GGA-PBE gives the Na2Au(100) surface (I4/mcm) (film thickness 11.1 Å) (remark: doubtful) a density of states within about 0.2 eV of the Fermi energy of 0.357 states/eV per atom.
MACE-MPA-0 (machine-learned potential) predicts that NaLiNb2O6 (R3) has a Debye temperature from elastic constants of 438.8 K.
r²SCAN gives the Pb5SSe2Te2(11-20) surface (R3m) (film thickness 8.8 Å) a theoretical band gap of 1.41 eV.
GGA-PBE gives Sb_Ge in phenacite-type Ge3N4 (1/12 substitution) a cell length a of 8.205 Å, a lattice constant c of 3.162 Å, an average distance from the impurity site to the 4 nearest atoms of 2.051 Å and a volumetric strain based on volume per atom of 3.558 %.
rev-vdW-DF2 gives tetragonal FeTe (P4/nmm) a cell length a of 3.616 Å, a lattice constant c of 6.474 Å, a ρ of 7.198 g/cm³, an average distance from each atom to its closest neighbor of 2.566 Å and an avg. interlayer spacing of 6.473 Å. As measured, FeTe (P4/nmm) has a = 3.822, c = 6.281 Å (tetragonal, polycrystal, 300 K, XRD Rietveld refinement) and a density of 6.8 g/cm³ (tetragonal, 298 K).
GGA-PBE gives a sheet of Bi3SbTe4Se2 (remark: doubtful: it includes the strain energy of another functional's geometry) a ΔHf of -0.23 eV atom⁻¹.
GGA-PBE gives Sb substituting for Se (site 1 of 2) in KNaLi2Se2 (P4mm) (1 in 8) a net spin magnetic moment per cell of 1 μB and a highest spin magnetic moment among all atomic sites of 0.267 μB.
TPSS gives Sn_Hf^0 (site 3 of 3) in Hf4SnGeSi2O16 (P-4m2) (vs. pure elements, 24 atoms/cell) (remark: doubtful: it includes the strain energy of another functional's geometry) a defect formation enthalpy ΔHf of 6.25 eV.
GGA-PBEsol predicts that SnSi3 (P1) has a ρ of 4.079 g/cm³, an average distance from each atom to its closest neighbor of 2.423 Å, a cell length a of 5.896 Å, a b of 5.972 Å, a lattice constant c of 5.982 Å and a mean separation ⟨d⟩ between silicon and its 4 closest neighbors of 2.454 Å.
r²SCAN predicts that Sn2PtS3Se3 (Cm) has a CBM effective mass of 0.77 m_e.
WC predicts that the rock-salt BaO(001) surface (Fm-3m) (film thickness 5.5 Å) (remark: doubtful: the pseudopotential, basis or grid may have caused an error) has a theoretical band gap of 2.34 eV. In the lab, bulk BaO (rocksalt, Fm-3m) shows a band gap of 4.0 eV.
GGA-PBE gives the GaNbSi2(001) surface (P2_1) (film thickness 5.0 Å) (remark: doubtful: it includes the strain energy of another functional's geometry) a γ_surf of 0.83 J/m².
HSE06@PBE predicts that a sheet of WMoTeSe3 has a theoretical band gap of 1.84 eV.
PET-OMAD-S+D3(BJ) (machine-learned potential) predicts that CdAsSe3 (R-3) has a C44 of 13.91 GPa, a highest Gamma-point phonon wavenumber of the calculated cell of 288.2 cm⁻¹ and a Voigt-Reuss-Hill Poisson ratio ν_VRH of -0.184.
LDA gives Nb_Zr in HfZrS4 (P-3m1) (1/9 substitution) (remark: doubtful) a net spin magnetic moment per cell of 0.030 μB and a highest spin magnetic moment among all atomic sites of 0.008 μB.
PBE+D4+U gives a sheet of HgZnCl4 an electron affinity of 4.95 eV.
GGA-PBEsol predicts that the (110) surface of vacancy-ordered double perovskite Cs2PtBr6 (Fm-3m) (11.3 Å film) has an average distance from each atom to its closest neighbor of 2.737 Å, a distance between the top and bottom atomic planes of the slab of 10.89 Å and a shortest interatomic distance d_min of 2.464 Å.
optB88-vdW predicts that a sheet of Ge4H (outermost H replaced by F) has an IP of 7.29 eV.
GGA-PBEsol predicts that TaNbS8 (P422) has a highest Gamma-point phonon wavenumber of the calculated cell of 379.9 cm⁻¹.
GGA-PBE predicts that Ba2TiSnO6 (P4/mmm) has a cell length a of 4.106 Å, a lattice constant c of 8.171 Å, a ρ of 6.476 g/cm³, an average distance from each atom to its closest neighbor of 2.185 Å and a mean separation ⟨d⟩ between titanium and its 6 closest neighbors of 2.023 Å.
optB88-vdW gives Hg substituting for Li (site 1 of 2) in Li2H2SeO5 (P21) (12.5% Hg) (remark: doubtful: a missing or small moment may come from starting with too little spin, or none) a net spin magnetic moment per cell of 0.000 μB and a highest spin magnetic moment among all atomic sites of 0.000 μB.
MACE-MPA-0 (machine-learned potential) gives Hg_Ir in A15 Ti3Ir (1/8 substitution) a ΔE_sub of 1.91 eV.
LDA gives YV6Sn6 (P6/mmm) a density of states within about 0.4 eV of the Fermi energy of 0.686 states/eV per atom.
GGA-PBE gives Li_i^0 in InGaAl2P4 (P-42m) (vs. pure elements, 32 atoms/cell) a defect formation enthalpy ΔHf of 0.45 eV.